Simulation summary

Q: What does RPBE give for the asymmetric 82° grain boundary (2 -1 -3)/(-3 1 -16) in Os2Al3-type Ru2Al3 (remark: not checked against measurements)?
A: The grain boundary energy is 1.46 J/m².

Q: What does r2SCAN-D4/SMD//B3LYP-D4 give for the aqueous oxidation of the Si-Si bond of Si(OH)3-SiH3 (a cluster model of silicon) by H2O2 (no further explicit waters, etchant at 1 mol/L, multistep oxidation) (remark: this method missed its lab check)?
A: The Gibbs energy of the reactant complex relative to the separated reactants (25 °C) is 17.7 kJ/mol, the Gibbs energy of the first transition state relative to the separated reactants (Si-O forms and H transfer, 25 °C) is 112.0 kJ/mol, the Gibbs energy of the intermediate relative to the separated reactants (adduct, 25 °C) is 66.0 kJ/mol, the Gibbs energy of the second transition state relative to the separated reactants (Si-O forms, Si-Si breaks, O-O breaks and H transfer, 25 °C) is 55.2 kJ/mol and the Gibbs energy of the product complex relative to the separated reactants (25 °C) is -530.6 kJ/mol.

Q: What does transition-state theory on r2SCAN+rVV10 give for the reaction Si-CH3 + H2O → Si-OH + CH4 of one molecule with one Si-CH3 bond in carbon-doped oxide (SiCOH) with one CH3 per Si (amorphous Si22C22O33H66 model) (single typical site: bond length 1.84 Å, Si under attack with 3 O and 1 C neighbors, departing C with 3 H and 1 Si neighbors and angles to the bond of 111°, 111° and 111°) (remark: not checked against measurements; the glass is a bond-switching model; no tunnelling or back reaction)?
A: The log10 of the prefactor in s⁻¹ (including the zero-point term, 900 °C) is 12.2.

Task: estimate the ωB97X-D3(BJ) result for gaseous W(OMe)3⁻ (triplet, anion of: trimethoxotungsten).
Answer: W-O distance (center to ligand) 1.940 Å and O-W-O angle 120 degrees